{"formula": "fcc Cu bicrystal with substitutional Si at its Σ5 (210)[001] symmetric tilt boundary", "case": "GB coverage of one Si atom per 0.14 nm², uniaxial strain along the GB normal at 0 K with no lateral strain, 30-site bicrystal supercell, shortest dimension 3.6 Å, 12 Å between GBs, zero strain at the solute-free bicrystal length, positive in tension", "xc": "r2SCAN meta-GGA", "normal stress at 0% strain [GPa]": -0.9, "normal stress at 3% strain [GPa]": 5.1, "normal stress at 6% strain [GPa]": 10.1, "normal stress at 9% strain [GPa]": 14.1, "normal stress at 12% strain [GPa]": 16.5, "normal stress at 13.5% strain [GPa]": 17.2}